Calculated properties

Q: What does PBE give for a 2D form of In6 S2 Se3 Te1 (+1.2% in-plane biaxial strain)?
A: The ΔE vs. the undeformed cell is 1.914 meV/atom and the average in-plane stress σ2D (+ tensile, − compressive) is 0.723 N/m.

Task: estimate the non-SCC DFTB (tight binding) result for O2 Si1 (P1, No. 1) (under biaxial strain of -3.6% in the (001) plane, other dimensions fixed).
Answer: ΔE vs. the undeformed cell 11.75 meV/atom and direction-averaged in-plane stress σip (positive for tension) -3.145 GPa

Q: What does PET-OMAD-S (machine-learned potential) give for Sn2GeSi3N8 (Pm) (+0.75% shear strain between [010] and [100])?
A: The ΔE vs. the undeformed cell is 0.117 meV/atom and the stress in shear is 0.366 GPa.

Task: estimate the LDA result for Zr2Br3Cl5 (P1) (+2% biaxial strain in the (001) plane).
Answer: ΔE vs. the undeformed cell 2.069 meV/atom and direction-averaged in-plane stress σip (positive for tension) 0.581 GPa

Q: What does PBEsol give for layered perovskite RbLaTa2O7 ((110) plane strained biaxially by +1%)?
A: The ΔE vs. the undeformed cell is 1.193 meV/atom and the direction-averaged in-plane stress σip (positive for tension) is 1.478 GPa.

Q: What does SevenNet-0 (machine-learned potential) give for Al6 Co1 Pt3 (P3m1, No. 156) (under biaxial strain of +2.4% in the (0001) plane, other dimensions fixed)?
A: The ΔE vs. the undeformed cell is 15.17 meV/atom and the direction-averaged in-plane stress σip (positive for tension) is 6.031 GPa.

Task: estimate the PET-MAD-S 1.6 (machine-learned potential) result for wurtz-stannite Li2CdSnS4 ((001) plane strained biaxially by +3.6%).
Answer: ΔE vs. the undeformed cell 13.77 meV/atom and direction-averaged in-plane stress σip (positive for tension) 2.530 GPa

Q: What does PBEsol give for Ca1 Ga8 Sc1 (C2/m, No. 12) (strained +0.75% in shear between [001] and [010])?
A: The ΔE vs. the undeformed cell is 0.067 meV/atom and the stress in shear is 0.161 GPa.

Task: estimate the PET-OMAD-S (machine-learned potential) result for Nb1 O8 Tl6 V1 (Amm2, No. 38) (under biaxial strain of +1.6% in the (001) plane, other dimensions fixed).
Answer: ΔE vs. the undeformed cell 1.688 meV/atom and direction-averaged in-plane stress σip (positive for tension) 0.826 GPa

Q: What does PBEsol give for Mo1 O9 W2 (Cmmm, No. 65) (under uniaxial strain of +1.5% in the [001] direction)?
A: The ΔE vs. the undeformed cell is 5.698 meV/atom and the σ (uniaxial, tension positive) is 7.921 GPa.

Task: estimate the MACE-MPA-0+D3(BJ) (machine-learned potential) result for Cd1 Cl2 (R-3m, No. 166) (strained +4.5% in shear between [0001] and [1-100]).
Answer: ΔE vs. the undeformed cell 0.666 meV/atom and stress in shear 0.194 GPa

Q: What does PET-OMat-S (machine-learned potential) give for Pd1 Sn4 (Ccce, No. 68) (under biaxial strain of -2.25% in the (100) plane, other dimensions fixed)?
A: The ΔE vs. the undeformed cell is 10.79 meV/atom and the direction-averaged in-plane stress σip (positive for tension) is -3.168 GPa.

Q: What does LDA give for ordered In0.5Ga0.25Al0.25Sb (Cm, No. 8) ((001) plane strained biaxially by +4.5%)?
A: The ΔE vs. the undeformed cell is 31.26 meV/atom and the direction-averaged in-plane stress σip (positive for tension) is 3.453 GPa.

Task: estimate the PET-MAD-S 1.6 (machine-learned potential) result for tetragonal BaTiO3 ((100) plane strained biaxially by +0.75%).
Answer: ΔE vs. the undeformed cell 0.986 meV/atom and direction-averaged in-plane stress σip (positive for tension) 1.570 GPa

Task: estimate the GFN1-xTB (tight binding) result for ordered Sn0.5Ge0.5 (R3m, No. 160) ((0001) plane strained biaxially by +0.5%).
Answer: ΔE vs. the undeformed cell 0.458 meV/atom and direction-averaged in-plane stress σip (positive for tension) 0.401 GPa

Q: What does r²SCAN+D3(BJ) give for zinc-blende GaAs (F-43m, No. 216) (strained +6.75% in shear between [110] and [001])?
A: The ΔE vs. the undeformed cell is 19.46 meV/atom and the stress in shear is 4.093 GPa.

Task: estimate the AM05 result for Cd1 K1 Sb1 (P4/nmm, No. 129) (under uniaxial strain of +0.75% in the [110] direction).
Answer: ΔE vs. the undeformed cell 0.128 meV/atom and σ (uniaxial, tension positive) 0.238 GPa

Q: What does PET-MAD-S 1.6 (machine-learned potential) give for B5AlN6 (R3) (+2% uniaxial strain along [0001])?
A: The ΔE vs. the undeformed cell is 5.356 meV/atom and the σ (uniaxial, tension positive) is 12.84 GPa.

Task: estimate the PET-MAD-S 1.6 (machine-learned potential) result for ordered Sn0.0625Ge0.1875Si0.75 (Cm, No. 8) ((100) plane strained biaxially by +0.8%).
Answer: ΔE vs. the undeformed cell 1.260 meV/atom and direction-averaged in-plane stress σip (positive for tension) 1.185 GPa

Task: estimate the PBEsol result for Al2PAs (R3m) (+1.2% biaxial strain in the (0001) plane).
Answer: ΔE vs. the undeformed cell 3.198 meV/atom and direction-averaged in-plane stress σip (positive for tension) 1.992 GPa

Task: estimate the LDA result for Ge1 Mg1 N2 (R3m, No. 160) ((0001) plane strained biaxially by -1%).
Answer: ΔE vs. the undeformed cell 2.570 meV/atom and direction-averaged in-plane stress σip (positive for tension) -3.590 GPa

Q: What does bond-order (force field) give for cinnabar-type CdTe (P3121) (+3% biaxial strain in the (10-10) plane)?
A: The ΔE vs. the undeformed cell is 10.10 meV/atom and the direction-averaged in-plane stress σip (positive for tension) is 1.736 GPa.

Q: What does LDA give for a 2D form of Ge1 S2 Sc2 Te2 (+1% in-plane biaxial strain)?
A: The ΔE vs. the undeformed cell is 1.482 meV/atom and the average in-plane stress σ2D (+ tensile, − compressive) is 1.667 N/m.

Task: estimate the PBE result for HfTiO4 (C2/m) (+6.75% shear strain between [010] and [001]).
Answer: ΔE vs. the undeformed cell 8.497 meV/atom and stress in shear 3.117 GPa

Q: What does PBEsol give for C1 Cs1 N1 S1 (Pnma, No. 62) (strained +2.4% in shear between [010] and [001])?
A: The ΔE vs. the undeformed cell is 0.056 meV/atom and the stress in shear is 0.031 GPa.

Task: estimate the LAK result for MoWO6 (P4mm) (+1.5% biaxial strain in the (001) plane).
Answer: ΔE vs. the undeformed cell 7.550 meV/atom and direction-averaged in-plane stress σip (positive for tension) 5.809 GPa

Q: What does PET-OMAD-S (machine-learned potential) give for P2 W1 (Cmc21, No. 36) (under uniaxial strain of +1.2% in the [100] direction)?
A: The ΔE vs. the undeformed cell is 1.450 meV/atom and the σ (uniaxial, tension positive) is 2.673 GPa.

Q: What does SevenNet-l3i5 (machine-learned potential) give for Ba4Zr2SnPbO12 (I4/mmm) (+3.38% shear strain between [110] and [001])?
A: The ΔE vs. the undeformed cell is 4.099 meV/atom and the stress in shear is 2.520 GPa.

Task: estimate the MACE-MPA-0 (machine-learned potential) result for ordered Ta0.5Nb0.5WCN (Pmm2, No. 25) ((001) plane strained biaxially by +4.5%).
Answer: ΔE vs. the undeformed cell 86.17 meV/atom and direction-averaged in-plane stress σip (positive for tension) 27.04 GPa

Task: estimate the PET-OMat-S+D3(BJ) (machine-learned potential) result for B20 CoGe (P213) (+3.6% shear strain between [001] and [110]).
Answer: ΔE vs. the undeformed cell 4.510 meV/atom and stress in shear 3.348 GPa

Q: What does MACE-MPA-0 (machine-learned potential) give for Hf1 Nb1 O8 Ta2 (Imm2, No. 44) ((100) plane strained biaxially by -0.8%)?
A: The ΔE vs. the undeformed cell is 2.482 meV/atom and the direction-averaged in-plane stress σip (positive for tension) is -4.086 GPa.

Task: estimate the LDA result for Sb1 Te1 Th1 (P4/nmm, No. 129) ((100) plane strained biaxially by +2%).
Answer: ΔE vs. the undeformed cell 6.345 meV/atom and direction-averaged in-plane stress σip (positive for tension) 1.856 GPa